With r²SCAN, we obtain for GdB2O4F in P21/c a volumetric mass density of 5.60 g/cm3, an energy above the convex hull of competing phases of 62 meV/atom and an atomisation energy per atom of 6.71 eV/atom.
With r²SCAN, we obtain for Ta8Pd40Au16B in Pmmm (no spin) a volumetric mass density of 14.46 g/cm3, an atomisation energy per atom of 4.75 eV/atom and a DOS at the Fermi level of 0.421 per eV per atom.
Calculations on MgNiMn3O8 in R-3m, rhombohedral with r²SCAN+U yield a volumetric mass density of 4.47 g/cm3 and an energy above the convex hull of competing phases of 43 meV/atom.
With r²SCAN, we obtain for La32GeN31 in Pm-3m a volumetric mass density of 6.78 g/cm3, an energy above the convex hull of competing phases of 55 meV/atom, an atomisation energy per atom of 5.80 eV/atom and a DOS at the Fermi level of 0.17 per eV per atom.
Calculations on Bi2AsS2 in P-1, triclinic with rev-vdW-DF2 yield a volumetric mass density of 6.60 g/cm3 and an energy above the convex hull of competing phases of 192 meV/atom.
Calculations on BaSn3S4 in Cm, monoclinic with r²SCAN+rVV10 yield a volumetric mass density of 4.92 g/cm3, an energy above the convex hull of competing phases of 39 meV/atom and an atomisation energy per atom of 4.11 eV/atom.
With r²SCAN+rVV10, we obtain for MgCdSn2As4 in I-4 a volumetric mass density of 5.06 g/cm3, an energy above the convex hull of competing phases of 0 meV/atom and an atomisation energy per atom of 3.08 eV/atom.
With r²SCAN, we obtain for HfTa5C4 in C2/m a volumetric mass density of 14.31 g/cm3, an energy above the convex hull of competing phases of 107 meV/atom, an atomisation energy per atom of 8.34 eV/atom and a DOS at the Fermi level of 0.27 per eV per atom.
With r²SCAN, we obtain for Sr2AlSbO6 in I4/m, tetragonal a volumetric mass density of 5.94 g/cm3, an energy above the convex hull of competing phases of -28 meV/atom and an atomisation energy per atom of 5.46 eV/atom.
With PBEsol, we obtain for Mo3Zn3N in Fd-3m, cubic a volumetric mass density of 9.42 g/cm3, an energy above the convex hull of competing phases of -44 meV/atom and a DOS at the Fermi level of 0.62 per eV per atom.
With r²SCAN, we obtain for Hf2Ga3 in Fdd2, orthorhombic a volumetric mass density of 10.83 g/cm3, an energy above the convex hull of competing phases of -18 meV/atom, an atomisation energy per atom of 4.81 eV/atom and a DOS at the Fermi level of 0.42 per eV per atom.
Measurements on Mn2Mo3O8 (P63mc) find a density of 5.75 g/cm³ (pycnometry). With r²SCAN+U, we obtain for Mn2Mo3O8 in P63mc a volumetric mass density of 5.82 g/cm3 and an energy above the convex hull of competing phases of 72 meV/atom.
Calculations on SrIrIn2 in Cmcm, orthorhombic with r²SCAN yield a volumetric mass density of 8.72 g/cm3, an energy above the convex hull of competing phases of -27 meV/atom, an atomisation energy per atom of 3.96 eV/atom and a DOS at the Fermi level of 0.49 per eV per atom.
With r²SCAN+U, we obtain for Ba16Co15MnO48 in P-1, triclinic a volumetric mass density of 6.06 g/cm3 and an energy above the convex hull of competing phases of -1 meV/atom.
Calculations on Sr2Fe2O5 in Fmmm, orthorhombic with r²SCAN yield a volumetric mass density of 4.98 g/cm3, an energy above the convex hull of competing phases of 29 meV/atom and an atomisation energy per atom of 5.37 eV/atom.
When In2O3 (R-3c) is measured, the density is 7.31 g/cm³ (rhombohedral). When In2O3 (Ia-3) is measured, the cohesive energy is 4.49 eV per atom. Calculations on corundum-type In2O3 with r²SCAN yield a volumetric mass density of 7.23 g/cm3 and an atomisation energy per atom of 4.49 eV/atom.
Experimentally, Nb2N (hexagonal close-packed, P63/mmc) has a density of 8.08 g/cm³ (pycnometry). With r²SCAN, we obtain for beta-Nb2N in P-31m, trigonal a volumetric mass density of 8.21 g/cm3, an energy above the convex hull of competing phases of -149 meV/atom, an atomisation energy per atom of 6.94 eV/atom and a DOS at the Fermi level of 0.37 per eV per atom.
Experimentally, LaB3O6 (C2/c) has a density of 4.219 g/cm³ (single crystal, calculated from X-ray cell). With r²SCAN, we obtain for alpha-LaB3O6 a volumetric mass density of 4.21 g/cm3, an energy above the convex hull of competing phases of 5 meV/atom and an atomisation energy per atom of 6.90 eV/atom.
Calculations on Lu7ZrW8O32 in P1 with r²SCAN+U yield a volumetric mass density of 9.77 g/cm3 and an energy above the convex hull of competing phases of 23 meV/atom.
With r²SCAN+rVV10, we obtain for K2Sn2Se3 in I213 a volumetric mass density of 3.82 g/cm3, an energy above the convex hull of competing phases of 70 meV/atom and an atomisation energy per atom of 3.27 eV/atom.
With r²SCAN, we obtain for BaMgSiO4 in P63, hexagonal a volumetric mass density of 4.00 g/cm3, an energy above the convex hull of competing phases of 22 meV/atom and an atomisation energy per atom of 5.99 eV/atom.
In the lab, Na2Y2B2TeO10 (P21/c) shows a density of 4.339 g/cm³ (calculated from X-ray cell, X-ray diffraction). Calculations on Na2Y2B2TeO10 in P21/c, monoclinic with r²SCAN yield a volumetric mass density of 4.32 g/cm3, an energy above the convex hull of competing phases of -18 meV/atom and an atomisation energy per atom of 5.79 eV/atom.
Calculations on SrYF5 in C2/c, monoclinic with r²SCAN+rVV10 yield a volumetric mass density of 4.82 g/cm3, an energy above the convex hull of competing phases of 19 meV/atom and an atomisation energy per atom of 5.97 eV/atom.
With r²SCAN, we obtain for Y4CuTe3 in Cmcm, orthorhombic a volumetric mass density of 6.06 g/cm3, an energy above the convex hull of competing phases of 59 meV/atom, an atomisation energy per atom of 4.60 eV/atom and a DOS at the Fermi level of 0.48 per eV per atom.